Computed values

DFT-PBEsol run on SnZnS2 (P4/mmm) finished: theoretical density = 5.204 g/cc, mean nearest-neighbour (NN) spacing = 2.696 Å, a-axis length = 3.833 Å, unit-cell parameter c = 5.391 Å, mean bond length between the Zn site and its 6 nearest neighbours = 2.705 Å
PBE+D3 run on Na₃SbSeS₃ (R3m, no. 160), biaxially strained by -2.25% in the (0001) plane, cell otherwise fixed finished: electron band mass = 0.79 m_e
DFT-PBEsol run on palladium antimonide PdSb₂ (C2/c, no. 15) finished: mean bond length between the Sb site and its 4 nearest neighbours = 2.724 Å
GFN1-xTB (tight binding) run on ordered Ge₀.₇₅Si₀.₂₅ (C2/m, no. 12), +3% uniaxial deformation along [001], cell otherwise fixed finished: lowest ω_opt(Γ) (< 0 if imaginary) = 56.81 cm-1
revTPSS run on Ba2PbTiO6 (Pmm2) finished: electron band mass = 0.28 m_e
DFT-PBE run on hafnium zirconium titanium nitride HfZr₆TiN₈ (P2/m, no. 10), -1.5% [010] uniaxial strain finished: electronic density of states near the Fermi level (within about 0.4 eV) = 0.331 states/eV per atom
DFT-r2SCAN run on barium hafnium tin oxide Ba₃HfSn₂O₉ (P4/mmm, no. 123) finished: theoretical density = 7.543 g/cc, mean nearest-neighbour (NN) spacing = 2.238 Å, a-axis length = 4.154 Å, unit-cell parameter c = 12.40 Å, mean bond length between the Sn site and its 6 nearest neighbours = 2.070 Å
DFT-PBE run on intermetallic NaFe₆Ag₄ (Fddd, no. 70) finished: net magnetization = 1.5 μB/atom
MS2 run on lead iron oxide PbFe₂O₄ (Ama2, no. 40) (remark: not the ground state; doubtful: it includes the strain energy of another functional's geometry) finished: formation enthalpy = -1.1 eV per atom
MACE-MPA-0 (machine-learned potential) run on ordered Cd₀.₅Zn₀.₅S (P6̄m2, no. 187) finished: formation enthalpy = -0.5 eV per atom
PET-OMat-S (machine-learned potential) run on CdGeSTe (R3m) finished: formation enthalpy = -0.3 eV per atom
DFT-PBEsol run on Sr₂GeMnO₆ (P3̄m1, no. 164) (remark: not the ground state) finished: V/N = 12 Å³/atom